DFT results

According to PBEsol, Zn3CdS2Se2 (space group Cm) has a hole mass (harmonic mean over directions) of 0.313 m_e, a shear modulus (Hill average) of 25.65 GPa, a Young's modulus (Hill average) of 68.18 GPa, a highest zone-centre vibration of the computed cell of 308.0 cm⁻¹, an energy of mixing from Cd2SSe and Zn2SSe in the Cm structure of 8.594 meV/atom and a Poisson's ratio (Hill average) of 0.329. At the r2SCAN level, 2H-BaNiO3 (space group P6_3/mmc, no. 194) ((10-10) plane strained biaxially by -0.75%) (remark: without LO-TO splitting) shows a top optical phonon of 657 cm-1. At the PBEsol level, Ta2Pd (space group I4/mcm, no. 140) shows a resistivity times mean free path, ρλ (in the basal plane) of 14.24 10⁻¹⁶ Ω m², a resistivity times mean free path, ρλ (along c) of 9.130 10⁻¹⁶ Ω m², a Poisson's ratio (Hill average) of 0.361, a longitudinal speed of sound in a polycrystal of 4.600 km/s, a transverse speed of sound in a polycrystal of 2.146 km/s and an elastic Debye temperature of 279.8 K. At the HSE06 level, Mo2SnPb3 (space group Fmm2, no. 42) shows a theoretical band gap of 0.00 eV.